First-principles data

Crystal & Space group & Theory & Density of states at the Fermi level with spin-orbit coupling [per eV per atom] \\
\hline
Hf1 Sb1 Ta1 & I4/mmm & r2SCAN & 0.39 \\